{"compound": "tricalcium uranate", "space_group": "P2₁/c", "method": "r2SCAN", "shear modulus [GPa]": 53, "Young's modulus E [GPa]": 137}